HfCp2Cl2 adsorbed on bare Mo(110), associative (non-dissociative) adsorption at 0.89 nm⁻² | r2SCAN+rVV10 (remark: at best metastable, as a reacted form is lower in r2SCAN+rVV10) | shortest Hf_ads–Mo_surf bond distance 3.22 Å | shortest Cl_ads–Mo_surf bond distance 2.51 Å | largest change in hafnium-chlorine bond length on adsorption 0.299 Å | largest change in hafnium-carbon bond length on adsorption 0.039 Å | largest change in carbon-hydrogen bond length on adsorption 0.021 Å
HfBr4 adsorbed at the bare (001) face of β-Mo2N, associative (non-dissociative) adsorption at 0.69 nm⁻² | rev-vdW-DF2 (remark: the surface is metastable, as it has a lower form) | shortest Hf_ads–Mo_surf bond distance 2.93 Å